Simulation summary

At the r2SCAN+SOC level, a carbon dopant on a boron site ($\mathrm{C_{B}}$) in V$_{5}$BGe$_{3}$ [P6$_{3}$/mcm] (substitution level 1/4) shows an electronic DOS in a window of about ±0.4 eV centered on the Fermi energy of 0.739 states/eV per atom. According to HSE06, Co substituting for Pt in RuPt2Al4 [R-3m] (1 in 8) has an electronic DOS in a window of about ±0.4 eV centered on the Fermi energy of 0.287 states/eV per atom. According to r2SCAN+D3(BJ), a neutral nitrogen vacancy defect ($\mathrm{Vac_{N}}$) in Zr$_{6}$CN$_{2}$ [P-31m] (simulation box of 27 atoms) has an electronic DOS in a window of about ±0.4 eV centered on the Fermi energy of 0.771 states/eV per atom. At the BEEF-vdW level, a neutral palladium vacancy defect ($\mathrm{Vac_{Pd}}$) (site 2 of 2) in Cu$_{3}$Pd$_{4}$Pt [Pmma] (simulation box of 32 atoms) shows an electronic DOS in a window of about ±0.4 eV centered on the Fermi energy of 0.944 states/eV per atom. According to PBEsol, a PtY$_{2}$(001) slab [Pnma] (4.4 Å thick layer) has an electronic DOS in a window of about ±0.4 eV centered on the Fermi energy of 0.830 states/eV per atom. According to SCAN+rVV10, an iron dopant on a copper site ($\mathrm{Fe_{Cu}}$) in CuAgMg [P4/nmm] (substitution level 1/8) has an electronic DOS in a window of about ±0.4 eV centered on the Fermi energy of 0.322 states/eV per atom, a spin polarisation in the vicinity of the Fermi level of -15.15 %, a total spin magnetic moment of the cell of 2.793 Bohr magnetons and a highest spin magnetic moment among all atomic sites of 2.794 Bohr magnetons. At the HISS level, WYO$_{4}$ [C2/c] shows an electronic DOS in a window of about ±0.4 eV centered on the Fermi energy of 0.188 states/eV per atom. At the rVV10 level, a neutral sulfur vacancy defect ($\mathrm{Vac_{S}}$) (site 4 of 7) in TaHf$_{3}$S$_{7}$Se [P3m1] (simulation box of 36 atoms) shows an electronic DOS in a window of about ±0.4 eV centered on the Fermi energy of 0.240 states/eV per atom. At the r2SCAN level, Y2PtZn5 [P21/m] shows an electronic DOS in a window of about ±0.4 eV centered on the Fermi energy of 0.463 states/eV per atom. At the PBEsol level, a neutral chromium-on-ruthenium antisite defect ($\mathrm{Cr_{Ru}}$) in RuCr$_{2}$ [Fd-3m] (simulation box of 24 atoms) shows an electronic DOS in a window of about ±0.4 eV centered on the Fermi energy of 0.943 states/eV per atom. According to PBEsol, Cu$_{3}$AsS$_{4}$ [Fmm2] has an electronic DOS in a window of about ±0.4 eV centered on the Fermi energy of 0.257 states/eV per atom. According to r2SCAN+SOC, a neutral rhodium-on-copper antisite defect ($\mathrm{Rh_{Cu}}$) in CuRh$_{3}$ [P-6m2] (simulation box of 36 atoms) has an electronic DOS in a window of about ±0.4 eV centered on the Fermi energy of 1.441 states/eV per atom.